Computed values

At the r²SCAN+U shifted to the HSE06 gap level, SrMo₂O₁₆P₄ [No. 14] shows a direct optical absorption onset E_onset at 1 μm⁻¹ of 3.22 eV, a theoretical offset of the absorption onset above the band gap of 0.00 eV, a direct optical absorption onset E_onset at 10 μm⁻¹ of 3.98 eV, an optical absorption coefficient for vertical transitions at a wavelength of 589 nm of 0.00 per μm and a η_max of an ideal 0.5 μm thick solar cell (direct transitions only) of 1.2 %.
At the r2SCAN level, Al₃Cu₆PdLa₂ [No. 10] shows a density of states at the Fermi energy of 0.47 per eV per atom.
According to r2SCAN, Zn₁₆IrSc₂ [No. 160] has a density of states at the Fermi energy of 0.40 per eV per atom.
At the r2SCAN level, AlRuFeV [No. 216] shows a number of 3p electrons per aluminum atom in filled states of 2.4 and a band center ε_3p − EF of occupied Al states of -3.64 eV.